{"formula": "TiWAlC", "sg": "P-3m1", "xc": "r2SCAN", "atomic volume [A^3/atom]": 13}
{"formula": "Ru2PtAl3", "sg": "Cmmm", "case": "at 3 GPa", "xc": "PBEsol", "atomic volume [A^3/atom]": 13}
{"formula": "L12 FePd3", "case": "at 10 GPa", "xc": "MS-PBEl", "atomic volume [A^3/atom]": 14}
{"formula": "Ag2CdVTe4", "sg": "I-42m", "case": "-1% strain applied along the [001] axis", "xc": "HSE06", "atomic volume [A^3/atom]": 32}